Computed values

monoclinic diarsenic triselenide, Ga_As (site 1 of 2), 1 in every 16 substituted by r2SCAN+rVV10 => energy of substitution -0.39 eV
Rh3Zn (P63/mmc), neutral C interstitial, 24-atom cell by HSE => DOS within ~0.4 eV of EF 0.544 states/eV per atom
orthorhombic Pb5Sn3S4Se4 (Pmm2, orthorhombic), In_Sn (site 3 of 3), 1 in every 6 substituted by GGA-PBEsol => theoretical E_LUMO − E_HOMO 0.000 eV
tetragonal Cs2PdI2Br4 (I4/mmm, tetragonal), Te_Br, 1 in every 16 substituted by r2SCAN+rVV10 (remark: doubtful) => energy of substitution 1.70 eV